DFT results

Within PET-MAD-S 1.6 (machine-learned potential), ZnAg<sub>2</sub>SiO<sub>4</sub> [Pc, #7] (+1% strain along the [001] axis, no transverse cell relaxation) (remark: without LO-TO splitting) is found to have a highest optical phonon frequency at Γ of 900 cm^-1.
Rb2K3AgO2Te [Pmm2] was studied in DFT (r2SCAN) (remark: without LO-TO splitting), where its highest optical phonon frequency at Γ equals 535 cm^-1.
Within PET-OMat-S (machine-learned potential), CoPt3 [Pm-3m] (+2.4% shear strain between [110] and [001]) (remark: without LO-TO splitting) is found to have a highest optical phonon frequency at Γ of 192 cm^-1.
Within hybrid DFT (HSE06), AlGa<sub>2</sub>P<sub>2</sub>As [P-3m1, #164] (remark: without LO-TO splitting) is found to have a highest optical phonon frequency at Γ of 294 cm^-1.
Cd<sub>3</sub>PbTeSSe<sub>2</sub> [Cm, #8] was studied in MACE-MPA-0 (machine-learned potential) (remark: without LO-TO splitting), where its highest optical phonon frequency at Γ equals 222 cm^-1.
Within DFT (r2SCAN), ScSi<sub>2</sub>NbO<sub>8</sub> [I-4m2, #119] (remark: without LO-TO splitting) is found to have a highest optical phonon frequency at Γ of 1049 cm^-1.
ZrNbSn [I4/mmm] was studied in DFT (r2SCAN) (remark: without LO-TO splitting), where its highest optical phonon frequency at Γ equals 239 cm^-1.
B<sub>4</sub>P<sub>3</sub>Sb [P3m1, #156] was studied in BEEF-vdW (remark: without LO-TO splitting), where its highest optical phonon frequency at Γ equals 789 cm^-1.
Within DFT (r2SCAN), K2BaSrI6 [R3] (remark: without LO-TO splitting) is found to have a highest optical phonon frequency at Γ of 118 cm^-1.
Within rVV10, Sc<sub>2</sub>PbS<sub>4</sub> [R-3m, #166] (remark: without LO-TO splitting) is found to have a highest optical phonon frequency at Γ of 329 cm^-1.
ZnHgCdMgSe<sub>4</sub> [Pm, #6] was studied in DFT (PBEsol) (remark: without LO-TO splitting), where its highest optical phonon frequency at Γ equals 282 cm^-1.
Bi2Sb2SSeTe4 [Cm] was studied in r²SCAN+D3(BJ) (remark: without LO-TO splitting), where its highest optical phonon frequency at Γ equals 220 cm^-1.